Calculations on the (010) surface of GaAl2As2P (Cm) (8.0 Å film) with PBE yield an electron affinity χ of 4.1 eV.
Calculations on the (11-20) surface of CdHgSSe (R3m, rhombohedral) (8.5 Å film) with PBEsol yield a valence band maximum below the vacuum level of 5.6 eV.
Calculations on the (110) surface of Pt2GeSi (P4mm, tetragonal) (9.8 Å film) with MACE-MPA-0 (machine-learned potential) yield a specific surface energy of 0.7 J/m^2.
Calculations on the (010) surface of MgSnO2 (P21/m, monoclinic) (3.6 Å film) with MACE-MPA-0 (machine-learned potential) yield a specific surface energy of 0.7 J/m^2.
With PBE+D3(BJ), we obtain for P substituting for S in TaMoS2Se2 (P-6m2) (under -3% of biaxial strain in the (0001) plane (on the ordered crystal's own axes), 1 in 8) a substitution energy of 1.6 eV.
With PET-OMat-S (machine-learned potential), we obtain for Pt6Si2Ge (P-6, hexagonal) an E_form of -0.5 eV per atom.
With r²SCAN, we obtain for Mg5Al2 (C2/m, monoclinic) (remark: doubtful: it includes the strain energy of another functional's geometry) an E_form of 0.0 eV per atom.
With r2SCAN+D3(BJ), we obtain for a free-standing 2D crystal of bulk Janus 3R-MoSSe (4 layers) (remark: doubtful) a work function Φ of 3.7 eV.
With AM05, we obtain for P incorporated on the Si sublattice (next to 1 C) in Si4CGe3 (R3m, rhombohedral) (1 in 16) (remark: doubtful: it includes the strain energy of another functional's geometry) a substitution energy of 0.0 eV.
With HSE06+D3(BJ)-ATM, we obtain for Ag5SbS4 (Cmc21) a theoretical band gap of 1.6 eV. When it is measured, the band gap is 1.6 eV (stephanite).
With EAM (force field), we obtain for the (010) surface of Ti3Cu2Al (Pmmn, orthorhombic) (8.3 Å film) a specific surface energy of 1.6 J/m^2.
Calculations on Be3Te2S (Cc, monoclinic) with PET-MAD-S 1.6 (machine-learned potential) yield an E_form of -0.7 eV per atom.
With PBEsol, we obtain for a neutral Ta vacancy in TaNb2C3 (P2/m) (24-atom cell) a near-Fermi-level density of states (DOS, window half-width ≈ 0.4 eV) of 0.315 states/eV per atom.
Calculations on tetragonal WSi2 (I4/mmm) (under -2.4% of biaxial strain in the (001) plane) with PBEsol yield a near-Fermi-level density of states (DOS, window half-width ≈ 0.4 eV) of 0.150 states/eV per atom.
Calculations on neutral antisite S on the W sublattice (site 3 of 3) in TaW3S4Se4 (P3m1, trigonal) (36-atom cell) with PBEsol yield a near-Fermi-level density of states (DOS, window half-width ≈ 0.4 eV) of 0.280 states/eV per atom.
With HSE06, we obtain for a slab model of the (110) surface of PbS (about 8 Å thick, with Ge for the outermost Pb) a valence band maximum below the vacuum level of 5.8 eV.